isolated neutral Ca–Sr atom pair, lowest electronic state found, relative to the separate atoms
functional: scalar-relativistic Hartree-Fock
remark: not checked against measurements
energy relative to the separated atoms at R = 0.6 Å: 801.8 eV
energy relative to the separated atoms at R = 0.7 Å: 507.5 eV
energy relative to the separated atoms at R = 0.8 Å: 331.9 eV
energy relative to the separated atoms at R = 0.9 Å: 219.4 eV
energy relative to the separated atoms at R = 1 Å: 148.1 eV
energy relative to the separated atoms at R = 1.1 Å: 103.2 eV

Ca and Ta co-doped wurtzite GaN (8.33% and 4.17% of cation sites, respectively), stress-free, one quasi-random Ga42Ca4Ta2N48 cell
functional: HSE06
remark: not checked against measurements
piezoelectrically stiffened longitudinal sound velocity along the c axis: 7.35 km s⁻¹

4H-SiC, N_C-P_Si associate, in its lowest form at each charge
functional: r2SCAN
remark: not checked against measurements
P_min (q = 0), lowest principal value of the elastic dipole tensor P_ij (P > 0 for expansion): -4.5 eV
intermediate principal elastic dipole component, charge 0 (sign convention: positive = expansive): -3.8 eV
maximum eigenvalue of the elastic dipole tensor P_ij for q = 0 (positive = expansive): 10.1 eV

wurtzite GaN with Zn on 25% of the cation sites and Si on 25% of the cation sites, stress-free, one quasi-random Ga24Zn12Si12N48 cell, uniform polarization reversal through the layered hexagonal structure
functional: HSE06 on r2SCAN+rVV10 geometries
calculated bandgap energy (at the transition state): 2.39 eV

hydroxylated monoclinic ZrO2(-111), with 4.5 bridging OH per nm², carrying the product of MoCl5 → MoCl4* + Cl*, H2 adsorbed, 1.33 nm² cell
functional: ωB97M-V//r2SCAN+rVV10
remark: not checked against measurements; the precursor's own reaction is doubtful; the reference surface relaxed to a lower form
energy of molecular adsorption, with negative values meaning bound: -0.14 eV

Si0.5Ge0.5(100)-2×1 capped with one H per dimer atom, etch step (*Ge)2(*SiH)GeF + HF(g) → (*Ge)2GeF2 + *SiH2 (HF breaking the Ge-Si dimer bond), 1.22 nm² cell
functional: rev-vdW-DF2//r2SCAN+rVV10
remark: not checked against measurements; one random arrangement of the alloy
energy of adsorption before the reaction step (negative if bound): -0.42 eV
E(product) − E(separated reactants): -0.69 eV

the aqueous conversion of [GeF5(H2O)]⁻ (octahedral, singlet) to [GeF5]⁻ (trigonal bipyramidal, singlet), balanced by liquid water
functional: PBE0-D3(BJ)/SMD//B3LYP-D4 with no outer waters
remark: not checked against measurements
ΔG⦵ at 25 °C: 11.3 kJ mol⁻¹

VF(g) + e⁻ → V(g) + F⁻(g)
functional: r2SCAN-D4//ωB97X-D3(BJ)
remark: not checked against measurements; a ground state's spin is unsure
thermodynamic threshold energy at 0 K: 2.94 eV

bare Cu(111), tricarbonyl(2,3-dimethylbutadiene)ruthenium adsorbed on a full inhibitor layer of acetylacetone (enol) (bound by Hacac → C5H7O2* + ½ H2; 2.7 per nm²), 1.48 nm² cell, gas at 10 Pa
functional: transition-state theory on r2SCAN+rVV10
remark: not checked against measurements; the inhibitors move aside, over an unknown barrier; with estimated vibrations
base-10 logarithm of the equilibrium fractional coverage of the intact adsorbate at 250 °C, without reactions: -9.5

isolated neutral Zn–Sn atom pair, lowest electronic state found, relative to the separate atoms
functional: scalar-relativistic ωB97M-V
remark: not checked against measurements
energy relative to the separated atoms at R = 0.7 Å: 697.0 eV
energy relative to the separated atoms at R = 0.8 Å: 429.9 eV
energy relative to the separated atoms at R = 0.9 Å: 271.9 eV
energy relative to the separated atoms at R = 1 Å: 170.1 eV
energy relative to the separated atoms at R = 1.1 Å: 106.2 eV
energy relative to the separated atoms at R = 1.2 Å: 67.25 eV

a-In–Ga–Zn–O with cation ratio In:Ga:Zn = 4:1:1, O vacancy (charge +1; the missing O was bonded to 1 In, 1 Ga and 2 Zn; nearest metals Ga at 1.8 Å, In at 2.3 Å, Zn at 2.3 Å, Zn at 2.5 Å and Zn at 3.4 Å)
functional: HSE06 on r2SCAN geometries
remark: not checked against measurements; a learned potential made the glass; it may ionize in a larger cell; this form is never the stable one in HSE06
RMS field spread σ_B of the whole In, Ga and H EPR hyperfine pattern about its center of gravity: 69.5 mT
standard deviation σ of the entire In, Ga and H hyperfine pattern in ESR after removing the nucleus with the largest contribution: 31.1 mT
effective fraction of the ~170-atom cell over which the spin is delocalised (participation ratio): 0.039

amorphous HfO2 with 6.7 OH per nm², reaction [C2H3O2]* + HfCp(NMe2)3 → NMe2* + [C2H3O2]Hf(C5H5)(NMe2)2* (HfCp(NMe2)3 = (cyclopentadienyl)tris(dimethylamido)hafnium) at a full inhibitor layer of acetic acid (bound by AcOH + OH* → C2H3O2* + H2O; 6.7 per nm²), less one molecule per cell,, 1.19 nm² cell, gas at 10 Pa
functional: transition-state theory on rev-vdW-DF2//r2SCAN+rVV10
remark: not checked against measurements; one patch of a glass that a learned potential made; the product can fall back, so it assumes a further step that takes 1 s; with estimated vibrations
log10 of the site-normalised net rate (s⁻¹) at 150 °C, parallel reactions not considered: -37.5
log10 of the site-normalised net rate (s⁻¹) at 250 °C, parallel reactions not considered: -34.2
log10 of the site-normalised net rate (s⁻¹) at 350 °C, parallel reactions not considered: -31.9

the aqueous half-reaction [CoF(H2O)5]²⁺ + e⁻ ⇌ [CoF(H2O)5]⁺
functional: r2SCAN-D4/SMD//B3LYP-D4 with 12 explicit outer waters
remark: the method's mean absolute error on like measurements is 0.30 V
E⁰ vs. standard hydrogen electrode: 1.05 V

amorphous Ga-Zn mixed oxide with a molar Ga-to-Zn ratio of 1:1, H atom (neighbours Ga at 1.70 Å (which has 3 O), Ga at 1.73 Å (3 O); nearest O at 2.66 and 2.69 Å) at an O vacancy holding one H (charge 0; as H on metal; the missing O was bonded to 2 Ga and 1 Zn; nearest metals Ga at 1.8 Å, Ga at 2.0 Å, Zn at 2.4 Å, Ga at 3.6 Å and Ga at 3.7 Å)
functional: r2SCAN
remark: a learned potential made the glass; this form is never the stable one in HSE06
atomic s spin population ρ_s in the PAW sphere: 0.019 electrons

loss of one H atom from adsorbed HCO to the Rh(111) surface, leaving CO* and H*
functional: rev-vdW-DF2
remark: not checked against measurements
reaction energy for separately adsorbed reactants and products: -1.08 eV

SiCl2I2* ⟶ SiCl2I* + I* at the Ni-terminated (100) facet of δ-phase Ni2Si (lattice constants b < a < c)
functional: harmonic transition-state theory on RPBE//rev-vdW-DF2
remark: the barrier may be too low, as DFT didn't follow the whole path
lg(k_fwd/s⁻¹) at 200 °C: 9.0
lg(k_fwd/s⁻¹) at 300 °C: 9.7
lg(k_fwd/s⁻¹) at 400 °C: 10.2
log10 of the reaction probability per gas-surface collision at 300 °C: -3.8

perovskite SrTiO3 with 2 N for O and 1 O vacancy in 4 formula units, lowest arrangement found, stress-free, space group P1, pseudocubic axes a ≤ b ≤ c
functional: r2SCAN+rVV10
remark: not checked against measurements; from finite fields, so perhaps 2-3% low
ε_∞ along a: 5.34
high-frequency relative permittivity ε_∞ in the b direction: 5.65
optical-frequency dielectric constant for E ∥ c: 5.55

the reaction 2 Al(CH3CH(CH2)CH3)3(g) + Ni(Me-amd)2(g) → Ni(s) + 2 Al(CH3CH(CH2)CH3)2(Me-amd)(g) + 2 CH3C(CH2)CH3(g) + H2(g), Me-amd: N,N'-dimethylacetamidinate
functional: CCSD(T) with measured sublimation enthalpies
reaction enthalpy ΔH at T = 298 K: -2.50 eV

reaction ReO2Cl2(g) + e⁻ → ReO2Cl⁺(g) + Cl⁻(g) + e⁻
functional: B2GP-PLYP-D3(BJ)//ωB97X-D3(BJ)
remark: not checked against measurements
thermodynamic threshold energy at 0 K: 9.44 eV

Si2ON2 (Cmc21), K on Si's site
functional: HSE06
most positive thermodynamically stable charge state: 2 e
minimum stable charge state: -3 e

clean Si(001)-2×1, with one Sb atom just under the site, reaction SiH3CH3(g) → SiH2CH3* + H* (dissociative adsorption) at the two atoms of one dimer (bare Si and bare Si), 2.36 nm² cell
functional: RPBE//r2SCAN+rVV10
remark: r2SCAN+rVV10 missed its lab check on barriers
activation energy with respect to the adsorbed reactant: 0.40 eV
ΔE‡ measured from the infinitely separated reactants: 0.37 eV
barrier for the reverse reaction: 1.87 eV

amorphous SiO2, one NH3 molecule
functional: transition-state theory on rev-vdW-DF2 on r2SCAN+rVV10 geometries
remark: not checked against measurements; a learned potential made the glass; uncertain by an order of magnitude or more; a real film may be far more permeable; in some cells a lower path may be missing
median log10 gas permeability over 5 cells (mol·m⁻¹·s⁻¹·Pa⁻¹, dilute limit, 200 °C): -18.6
median log10 gas permeability over 5 cells (mol·m⁻¹·s⁻¹·Pa⁻¹, dilute limit, 400 °C): -17.6
median log10 gas permeability over 5 cells (mol·m⁻¹·s⁻¹·Pa⁻¹, dilute limit, 900 °C): -16.6

amorphous InGaZnO4, O atom (neighbours In at 2.08 Å (which has 5 O), In at 2.11 Å (5 O), In at 2.14 Å (6 O)), defect-free, quenched sample 4, 1 eV broadening, energy scale calibrated to ZnO's measured peak
functional: LAK with a full core hole on r2SCAN geometries
remark: not checked against measurements; a learned potential made the glass
maximum cross-section σ_max of the 1st of 3 O K-edge absorption peaks: 0.81 Mb
O K-edge absorption cross section at the 2nd of 3 peaks: 0.79 Mb
σ_peak (O K-edge XAS, peak 3 of 3): 0.36 Mb

an extra Pd atom in amorphous Ta50Si20N30, relaxed from the largest voids, mean over sites
functional: r2SCAN
remark: not checked against measurements; a learned potential made the glass; the glass settled further at some sites
solution energy referenced to bulk Pd: -0.19 eV